1. Be2Co2Si [I4/mmm]: r²SCAN formation energy -0.4 eV/atom
2. AsNiSr [P63/mmc]: r²SCAN density 5.69 g/cm³, energy above competing phases 10 meV/atom, cohesive energy 3.98 eV/atom, states at Fermi level 0.70 per eV per atom
3. Cl7CsMnRe [P3m1]: r²SCAN+U formation energy -1.4 eV/atom
4. Cl3Mg3P [Pm-3m]: HSE06 theoretical least direct gap 3.34 eV
5. ISnTh [P4/nmm]: r²SCAN density 8.11 g/cm³, energy above competing phases 220 meV/atom, cohesive energy 4.22 eV/atom, states at Fermi level 0.63 per eV per atom
6. HfIrBe [P-62m]: r²SCAN volume 15 Å³/atom
7. Br2Cl2GaNa [Fmm2]: r²SCAN density 2.86 g/cm³, energy above competing phases 19 meV/atom, cohesive energy 2.97 eV/atom
8. cubic HgTe [F-43m]: r²SCAN+rVV10 bulk modulus 43 GPa; vs experimental value: bulk modulus = 47.59 GPa